Computed values

In3Al2As2Sb3 (Imm2), biaxially strained by -2.25% in the (001) plane / DFT-PBE / longest As bond length in the first coordination shell: 2.683 Å / out-of-plane strain normal to (001): 2.315 %
Ga6As3PSb2 (P1), biaxially strained by +3% in the (001) plane / DFT-PBEsol / longest As bond length in the first coordination shell: 2.539 Å / out-of-plane strain normal to (001): -1.335 %